Simulation summary

With r2SCAN, we obtain for IrAgF6 [No. 132] a highest magnetic moment on any atom of 0.89 μ_B, a saturation magnetisation μ_0M_s of 0.00 T and an energy change from FM to the most stable non-FM ordering of -1 meV per magnetic atom.
With r2SCAN, we obtain for TaTiO4 [No. 13] (remark: the magnetic order is undecided) a highest magnetic moment on any atom of 0.67 μ_B, a saturation magnetisation μ_0M_s of 0.17 T, an absolute spin polarisation at the Fermi level of 100 % and an energy change from FM to the most stable non-FM ordering of 1 meV per magnetic atom.
With PBE, we obtain for NiRb2O2 [No. 139] a highest magnetic moment on any atom of 1.18 μ_B, a saturation magnetisation μ_0M_s of 0.00 T and an energy change from FM to the most stable non-FM ordering of -6 meV per magnetic atom.
With r2SCAN+U+rVV10, we obtain for Ti2MnCl6 [No. 164] a highest magnetic moment on any atom of 4.50 μ_B and a saturation magnetisation μ_0M_s of 0.00 T.
Calculations on NiPtO2 [R-3m] with r2SCAN yield a highest magnetic moment on any atom of 1.11 μ_B, a saturation magnetisation μ_0M_s of 0.28 T, an absolute spin polarisation at the Fermi level of 79 % and an energy change from FM to the most stable non-FM ordering of 25 meV per magnetic atom.
Experiment gives Y3Fe5O12 (Ia-3d) an ordered moment of 3.75 μB (garnet, for Fe, octahedral (a) site, polarized neutron diffraction) and a saturation magnetisation of 0.18 T (garnet, saturation). With r2SCAN+U, we obtain for yttrium iron garnet (YIG) a highest magnetic moment on any atom of 3.98 μ_B, a saturation magnetisation μ_0M_s of 0.24 T and an energy change from FM to the most stable non-FM ordering of -191 meV per magnetic atom.
Calculations on GdHfOs4 [F-43m] with r2SCAN yield a highest magnetic moment on any atom of 7.08 μ_B, a saturation magnetisation μ_0M_s of 0.76 T, an absolute spin polarisation at the Fermi level of 33 % and an energy change from FM to the most stable non-FM ordering of 15 meV per magnetic atom.
Calculations on Li2NpSi2 [I4/mmm] with PBE yield a highest magnetic moment on any atom of 3.55 μ_B, a saturation magnetisation μ_0M_s of 0.53 T, an absolute spin polarisation at the Fermi level of 63 % and an energy change from FM to the most stable non-FM ordering of 3 meV per magnetic atom.
Calculations on Pd2MnNaO6 [No. 5] with r2SCAN+U (remark: the magnetic order is undecided) yield a highest magnetic moment on any atom of 3.39 μ_B, a saturation magnetisation μ_0M_s of 0.35 T and an energy change from FM to the most stable non-FM ordering of 0.0 meV per magnetic atom.
With r2SCAN, we obtain for CoAg2Se2 [No. 72] a highest magnetic moment on any atom of 2.12 μ_B, a saturation magnetisation μ_0M_s of 0.00 T, an absolute spin polarisation at the Fermi level of 0.0 % and an energy change from FM to the most stable non-FM ordering of -95.7 meV per magnetic atom.
With PBE+U, we obtain for MnBa2SbO6 [No. 166] a highest magnetic moment on any atom of 4.20 μ_B, a saturation magnetisation μ_0M_s of 0.00 T and an energy change from FM to the most stable non-FM ordering of -15 meV per magnetic atom.
Calculations on SnMnK2P [No. 111] with r2SCAN yield a highest magnetic moment on any atom of 4.07 μ_B, a saturation magnetisation μ_0M_s of 0.00 T and an energy change from FM to the most stable non-FM ordering of -358 meV per magnetic atom.
With PBE, we obtain for rubidium tetrachlorocuprate [No. 64] a highest magnetic moment on any atom of 0.52 μ_B, a saturation magnetisation μ_0M_s of 0.00 T and an energy change from FM to the most stable non-FM ordering of 0.0 meV per magnetic atom.
With r2SCAN, we obtain for Mn5Ca3O12 [No. 146] (remark: the magnetic order is undecided) a highest magnetic moment on any atom of 3.93 μ_B, a saturation magnetisation μ_0M_s of 0.05 T and an energy change from FM to the most stable non-FM ordering of -35 meV per magnetic atom.
With r2SCAN+rVV10, we obtain for MoCu2I2Cl3 [No. 38] a highest magnetic moment on any atom of 1.69 μ_B and a saturation magnetisation μ_0M_s of 0.00 T.
With r2SCAN, we obtain for NiCNCl [No. 71] a highest magnetic moment on any atom of 1.52 μ_B, a saturation magnetisation μ_0M_s of 0.00 T and an energy change from FM to the most stable non-FM ordering of -41 meV per magnetic atom.
With r2SCAN, we obtain for ThFeCo3B [P6/mmm] a highest magnetic moment on any atom of 2.86 μ_B, a saturation magnetisation μ_0M_s of 0.63 T, an absolute spin polarisation at the Fermi level of 33 % and an energy change from FM to the most stable non-FM ordering of 22 meV per magnetic atom.
Experiment gives KMnCl3 (orthorhombic, Pnma) an ordered moment of 3.78 μB (for Mn, 1.4 K). With r2SCAN+U, we obtain for potassium manganese chloride [No. 167] a highest magnetic moment on any atom of 4.48 μ_B, a saturation magnetisation μ_0M_s of 0.00 T and an energy change from FM to the most stable non-FM ordering of -35 meV per magnetic atom.
In the lab, V2O3 (monoclinic, C2/c) shows an ordered moment of 1.2 μB (for V, antiferromagnetic phase). With r2SCAN, we obtain for vanadium sesquioxide [No. 12] a highest magnetic moment on any atom of 1.59 μ_B, a saturation magnetisation μ_0M_s of 0.00 T, an absolute spin polarisation at the Fermi level of 0.0 % and an energy change from FM to the most stable non-FM ordering of -14 meV per magnetic atom.
Calculations on FeNaK2O2 [No. 40] with r2SCAN yield a highest magnetic moment on any atom of 2.51 μ_B, a saturation magnetisation μ_0M_s of 0.00 T and an energy change from FM to the most stable non-FM ordering of -9 meV per magnetic atom.
With r2SCAN+U, we obtain for K2Co3V2O8(OH)2 [C2/m] a highest magnetic moment on any atom of 2.59 μ_B, a saturation magnetisation μ_0M_s of 0.00 T and an energy change from FM to the most stable non-FM ordering of -6 meV per magnetic atom.
Calculations on FeMo3Zr2 [No. 194] with r2SCAN yield a highest magnetic moment on any atom of 2.74 μ_B, a saturation magnetisation μ_0M_s of 0.00 T, an absolute spin polarisation at the Fermi level of 0.0 % and an energy change from FM to the most stable non-FM ordering of -92.9 meV per magnetic atom.
Calculations on FeMn2MoAs2 [No. 115] with r2SCAN yield a highest magnetic moment on any atom of 3.77 μ_B, a saturation magnetisation μ_0M_s of 0.00 T, an absolute spin polarisation at the Fermi level of 0.0 % and an energy change from FM to the most stable non-FM ordering of -60 meV per magnetic atom.
With r2SCAN, we obtain for Au2Pa [No. 191] a highest magnetic moment on any atom of 0.89 μ_B, a saturation magnetisation μ_0M_s of 0.00 T, an absolute spin polarisation at the Fermi level of 0.0 % and an energy change from FM to the most stable non-FM ordering of -10 meV per magnetic atom.
With r2SCAN, we obtain for CeAsS [P4/nmm] a highest magnetic moment on any atom of 0.86 μ_B and an absolute spin polarisation at the Fermi level of 0.0 %.
Calculations on InFe13Pr6 [No. 140] with r2SCAN (remark: 4f moments left out; the magnetic order is undecided) yield a highest magnetic moment on any atom of 2.90 μ_B, a saturation magnetisation μ_0M_s of 0.00 T, an absolute spin polarisation at the Fermi level of 0.0 % and an energy change from FM to the most stable non-FM ordering of -1 meV per magnetic atom.
With r2SCAN, we obtain for MnThGe2 [No. 63] a highest magnetic moment on any atom of 3.60 μ_B, a saturation magnetisation μ_0M_s of 0.00 T, an absolute spin polarisation at the Fermi level of 0.0 % and an energy change from FM to the most stable non-FM ordering of -102 meV per magnetic atom.
With r2SCAN, we obtain for double perovskite OsCaBa2O6 a highest magnetic moment on any atom of 0.90 μ_B, a saturation magnetisation μ_0M_s of 0.16 T, an absolute spin polarisation at the Fermi level of 100 % and an energy change from FM to the most stable non-FM ordering of 13 meV per magnetic atom.
With r2SCAN+U, we obtain for cobalt hydroxide [No. 12] a highest magnetic moment on any atom of 2.64 μ_B, a saturation magnetisation μ_0M_s of 0.00 T and an energy change from FM to the most stable non-FM ordering of -0.8 meV per magnetic atom.
Calculations on MnPdC2N2 [No. 166] with r2SCAN yield a highest magnetic moment on any atom of 4.05 μ_B, a saturation magnetisation μ_0M_s of 0.00 T, an absolute spin polarisation at the Fermi level of 0.0 % and an energy change from FM to the most stable non-FM ordering of -56.7 meV per magnetic atom.
With r2SCAN, we obtain for IrLi6KO6 [No. 166] (remark: the magnetic order is undecided) a highest magnetic moment on any atom of 0.90 μ_B, a saturation magnetisation μ_0M_s of 0.17 T and an energy change from FM to the most stable non-FM ordering of 1 meV per magnetic atom.
Calculations on Ni7Co [No. 123] with r2SCAN yield a highest magnetic moment on any atom of 1.98 μ_B, a saturation magnetisation μ_0M_s of 0.96 T, an absolute spin polarisation at the Fermi level of 75 % and an energy change from FM to the most stable non-FM ordering of 42 meV per magnetic atom.